First-principles data

| Compound | Space group | Method | Computed band gap [eV] |
|---|---|---|---|
| ordered In0.25Ga0.75P | Pm | DFT (PBE) | 0.9 |